Simulation summary

With r2SCAN ΔSCF, we obtain for a Ga atom (neighbours O at 1.84, 1.86, 2.08 and 2.18 Å; H at 1.54 Å; nearest metal Ga at 3.08 Å; 1.54 Å from the defect) at an O vacancy with two H 3.5 and 4.1 Å away (charge 0; as two H on metals; the missing O was bonded to 1 In and 2 Ga; the metals nearest to the vacant site are Ga at 2.0 Å, In at 2.0 Å, Ga at 2.3 Å, In at 3.0 Å and In at 3.5 Å) in amorphous oxide of In and Ga in the atomic ratio 1:2 (remark: not checked against measurements; a learned potential made the glass) a Ga 2p core-level binding energy shift relative to the Ga average in the defect-free film of -0.16 eV.

With r2SCAN ΔSCF, we obtain for the nearest metal to an H on metal at an O vacancy holding two H (charge +2) in amorphous oxide of Ga and Zn in the atomic ratio 5:1 (remark: not checked against measurements; a learned potential made the glass; without the cell's charged background, about 0.2 eV higher per unit of positive charge) an average Ga 2p binding energy shift for 8 sites occupied by Ga, with respect to the Ga average in the defect-free film of 0.34 eV, a Ga 2p binding energy minus its mean value in the defect-free film (minimum over 8 Ga sites) of 0.05 eV and a ΔBE(Ga 2p) relative to the Ga mean in the defect-free film (max of 8 Ga sites) of 0.77 eV.

Calculations on a Ga atom (neighbours O at 1.75, 1.77 and 1.78 Å; nearest metal Ga at 3.07 Å; 2.72 Å from the defect) at an O vacancy (charge +2; the missing O was bonded to 1 Ga and 2 Zn; nearest metals Zn at 2.2 Å, Ga at 2.7 Å, Zn at 2.8 Å, Zn at 3.0 Å and Ga at 3.5 Å) in amorphous InGaZnO4 (cooled at 3 K/ps) with r2SCAN ΔSCF (remark: not checked against measurements; a learned potential made the glass; includes a lasting rearrangement of the glass; without the cell's charged background, about 0.2 eV higher per unit of positive charge) yield a Ga 2p core-level binding energy shift relative to the Ga average in the defect-free film of 1.05 eV.

Calculations on a metal with a share of the trapped electrons at interstitial H (charge -1; with two electrons trapped on metals) in non-crystalline Ga₂O₃ with r2SCAN ΔSCF (remark: not checked against measurements; a learned potential made the glass; without the cell's charged background, about 0.2 eV higher per unit of positive charge; some sites may ionize in a larger cell; most sites include a lasting rearrangement of the glass) yield an average Ga 2p binding energy shift for 60 sites occupied by Ga, with respect to the Ga average in the defect-free film of -0.58 eV, a Ga 2p binding energy minus its mean value in the defect-free film (minimum over 60 Ga sites) of -1.69 eV, a ΔBE(Ga 2p) relative to the Ga mean in the defect-free film (max of 60 Ga sites) of 0.24 eV, a mean shift in Ga 2p core-electron binding energy (ΔCEBE) across the 45 sites whose first coordination shell is 3 O, measured from the Ga average in the defect-free film of -0.58 eV and a mean shift in Ga 2p core-electron binding energy (ΔCEBE) across the 14 sites whose first coordination shell is 4 O, measured from the Ga average in the defect-free film of -0.61 eV.

Calculations on a Ga atom (neighbours O at 1.84, 1.86 and 1.89 Å; H at 1.56 Å; nearest metal Zn at 2.77 Å; 1.56 Å from the defect) at an O vacancy with one H 3.8 Å away (charge -1; as H on metal; the missing O was bonded to 2 Ga and 1 Zn; the metals nearest to the vacant site are Zn at 1.7 Å, Ga at 1.8 Å, Zn at 2.1 Å, Zn at 2.4 Å and Zn at 2.8 Å) in amorphous oxide of Ga and Zn in the atomic ratio 1:2 with HSE06 ΔSCF on r2SCAN geometries (remark: not checked against measurements; a learned potential made the glass; metals trap two of the electrons, and in HSE06 such forms are almost never as stable as charge +1; without the cell's charged background, about 0.2 eV higher per unit of positive charge) yield a Ga 2p core-level binding energy shift relative to the Ga average in the defect-free film of -0.40 eV.

With LAK ΔSCF on r2SCAN geometries, we obtain for a Ga atom (with a share of the trapped electrons; neighbours O at 1.90, 1.92 and 1.93 Å; nearest metal Ga at 2.42 Å; 1.61 Å from the defect) at an O vacancy with one H 3.6 Å away (charge -1; as H on metal; the missing O was bonded to 2 Ga and 1 Zn; the metals nearest to the vacant site are Ga at 1.5 Å, Ga at 1.6 Å, Zn at 2.1 Å, Ga at 3.2 Å and Ga at 3.2 Å) in amorphous oxide of Ga and Zn in the atomic ratio 2:1 (remark: not checked against measurements; a learned potential made the glass; metals trap two of the electrons; includes a lasting rearrangement of the glass; without the cell's charged background, about 0.2 eV higher per unit of positive charge) a Ga 2p core-level binding energy shift relative to the Ga average in the defect-free film of -0.55 eV.

Calculations on a Ga atom (neighbours O at 1.85, 1.85 and 1.87 Å; H at 1.54 Å; nearest metal Ga at 3.04 Å; 1.54 Å from the defect) at an O vacancy holding one H (charge -1; as H on metal; the missing O was bonded to 1 In and 2 Ga; nearest metals Ga at 1.6 Å, Ga at 2.0 Å, In at 2.2 Å, Ga at 3.3 Å and Ga at 3.3 Å) in amorphous In-Ga oxide (In:Ga = 1:5) with LAK ΔSCF on r2SCAN geometries (remark: not checked against measurements; a learned potential made the glass; metals trap two of the electrons, and in HSE06 such forms are almost never as stable as charge +1; without the cell's charged background, about 0.2 eV higher per unit of positive charge) yield a Ga 2p core-level binding energy shift relative to the Ga average in the defect-free film of -0.69 eV.

With LAK ΔSCF on r2SCAN geometries, we obtain for a Ga atom (neighbours O at 1.83, 1.91 and 1.92 Å; H at 1.53 Å; nearest metal Ga at 3.16 Å; 1.53 Å from the defect) at an O vacancy with one H 4.1 Å away (charge -1; as H on metal; the missing O was bonded to 1 In and 2 Ga; the metals nearest to the vacant site are In at 1.6 Å, In at 1.6 Å, In at 2.9 Å, In at 3.2 Å and Ga at 3.5 Å) in amorphous oxide of In and Ga in the atomic ratio 2:1 (remark: not checked against measurements; a learned potential made the glass; metals trap two of the electrons, and in HSE06 such forms are almost never as stable as charge +1; without the cell's charged background, about 0.2 eV higher per unit of positive charge) a Ga 2p core-level binding energy shift relative to the Ga average in the defect-free film of -0.36 eV.

With HSE06 ΔSCF on r2SCAN geometries, we obtain for a Ga atom (neighbours O at 1.81, 1.85 and 1.93 Å; H at 1.66 Å; nearest metal In at 3.16 Å; 1.66 Å from the defect) at an O vacancy holding one H (charge +1; as H on metal; the missing O was bonded to 2 In, 1 Ga and 1 Zn; nearest metals Ga at 1.9 Å, Zn at 2.1 Å, In at 2.3 Å, In at 2.7 Å and In at 3.2 Å) in amorphous oxide with a metal composition of In:Ga:Zn = 3:2:1 (remark: not checked against measurements; a learned potential made the glass; without the cell's charged background, about 0.2 eV higher per unit of positive charge) a Ga 2p core-level binding energy shift relative to the Ga average in the defect-free film of 0.23 eV.